Computed values

- Ag16Cu8NiO4(PO4)7 [P1]: DFT (r2SCAN) enthalpy of formation -1.14 eV per atom
- Sr2NdRuO6 [C2/m]: hybrid DFT (HSE06) (remark: 4f levels left out) computed E_g 2.46 eV
- Nd4GeSe3 [I4/mmm]: DFT (r2SCAN) (remark: 4f moments left out) magnetic moment 0.00 μB per atom
- Y3Sc [P6_3/mmc]: DFT (r2SCAN) largest atomic magnetic moment 0.56 Bohr magnetons, net magnetization 0.26 T, Fermi-level spin polarization magnitude 4 %, energy gain of the FM state over the most stable alternative spin configuration 8 meV per magnetic atom
- Hf5CuSb3 [P6_3/mcm]: r2SCAN+rVV10 enthalpy of formation -0.58 eV per atom
- CeMg3Pt2 [Pmc21]: DFT (r2SCAN) (remark: the magnetic order is undecided) largest atomic magnetic moment 0.89 Bohr magnetons, net magnetization 0.10 T, Fermi-level spin polarization magnitude 35 %
- Y6As5Se [C2/m]: DFT (r2SCAN) modulus of rigidity 58 GPa, tensile modulus 141 GPa
- Ru2Pt [R-3m]: DFT (r2SCAN) modulus of rigidity 132 GPa, tensile modulus 346 GPa
- (310) Ta5W surface [C2/m]: r2SCAN+rVV10 vacuum work function 4.94 eV
- YHfZr2N4 [Cmmm]: DFT (r2SCAN) volume per atom 12.4 Å³ per atom
- CdZn4O5 [I-4m2]: HSE06 with spin-orbit coupling where it matters, at 300 K n-type DOS effective mass m_d* at the HSE06 level 0.23 m_0
- K2SrCdSb2 [Pmc2_1]: DFT (r2SCAN) magnetic moment 0.00 μB per atom
- Hf2Bi [C2/m]: DFT (r2SCAN) volume per atom 23.5 Å³ per atom
- (001) CuGa3As2Te2 surface [P-4m2]: r2SCAN+rVV10 electron affinity (semilocal DFT) 3.93 eV, semilocal ionisation potential IP = E_vac − E_V 4.48 eV
- Pt(CH5N)2(C5H6ON3)2·4H2O [P-1]: r2SCAN+rVV10 K_0 19 GPa
- Ta5S8 [C2/m]: r2SCAN+rVV10 sliding energy barrier 1.95 meV Å⁻², energy barrier for interlayer sliding at the more resistant gap if two exist 1.95 meV Å⁻²
- W2Mo [Fmmm], (113) surface: DFT (r2SCAN) vacuum work function 4.75 eV
- Gd16Bi15PO48 [R3]: hybrid DFT (HSE06) computed E_g 3.60 eV
- Pb4Sn11MoTe16 [I4/mmm]: r2SCAN+rVV10 magnetic moment 0.06 μB per atom
- (001) vanadium(III) oxide surface [C2/c]: r2SCAN+U+rVV10 surface energy 1.86 J/m2
- NiAs-type FeSb [P63/mmc]: DFT (r2SCAN) volume per atom 18.5 Å³ per atom
- Zr3CoSi3 [C2/m]: DFT (r2SCAN) modulus of rigidity 103 GPa, tensile modulus 253 GPa
- calcium metavanadate [C2/m]: r2SCAN+U computed E_g 3.26 eV
- ScInTe2 [R-3m]: DFT (r2SCAN) volume per atom 30.8 Å³ per atom
- (102) V2FeGe surface [P4_2/mmc]: DFT (r2SCAN) surface energy 2.34 J/m2
- (100) Cu2Mo3Se4 surface [P-1]: DFT (r2SCAN) surface energy 0.23 J/m2
- TbBiTe3 [R3m]: hybrid DFT (HSE06) (remark: 4f levels left out) computed smallest valence-to-conduction band separation at the same k-point 1.47 eV
- Lu4Ti3O12 [P-1]: hybrid DFT (HSE06) computed smallest valence-to-conduction band separation at the same k-point 4.42 eV, computed band gap with SOC 4.34 eV
- (041) CaHgCd2 surface [Cmcm]: DFT (r2SCAN) vacuum work function 3.55 eV
- PZT 50/50 [P4mm], point defect H_i: DFT (r2SCAN) effective volume of one added hydrogen atom 1.3 Å³, change in the cell's net magnetic moment due to a single hydrogen interstitial 0.00 Bohr magnetons
- tetrathallium mercury hexaiodide [P4/mnc]: r2SCAN+rVV10 ρ 7.27 g cm⁻³, E_hull (compound itself excluded from the hull) -18 meV atom⁻¹, crystal binding energy relative to isolated atoms 2.33 eV per atom
- HfGeSe3 [Pnma], temperature: 700, phases: crystal: r2SCAN+rVV10 mean atomic volume of the crystalline phase from first-principles MD at 700 K 26.82 Å³ per atom